DFT results

Within r2SCAN, Ni substituting for Co (site 1 of 3) in UCo3 (C2/m) (1 in 27) is found to have a DOS within ~0.4 eV of EF of 1.453 states/eV per atom. Within HSE06, a neutral iridium-on-gallium antisite (next to 6 Ga and 8 Ir) in Ga5HfIr6 (Immm) (calculated in a cell of 24 atoms) is found to have a DOS within ~0.4 eV of EF of 0.239 states/eV per atom.